DFT results

* V5Cr4Zn (P4/mmm): r2SCAN magnetic moment 0.00 μB per atom
* Rb2AcPuO6 (Fm-3m): r2SCAN magnetic moment 0.00 μB per atom